AlHfNSc2 (space group P4/mmm, no. 123), on the lattice of Sc2TiAlN by PBEsol => electronic density of states near the Fermi level (within about 0.2 eV) 0.493 states/eV per atom, intraband plasma frequency ωp (isotropic average) 4.263 eV, unscreened plasma energy in the basal plane 4.441 eV, free-carrier plasma energy in the c direction 3.882 eV, directionally averaged resistivity–mean free path product 12.79 10⁻¹⁶ Ω m², basal-plane resistivity scaling figure of merit (ρ0λ) 11.73 10⁻¹⁶ Ω m²
IrV (space group I4_1/amd, no. 141), on the lattice of TaIr by LDA => electronic density of states near the Fermi level (within about 0.2 eV) 1.176 states/eV per atom, average vF 2.796 10⁵ m/s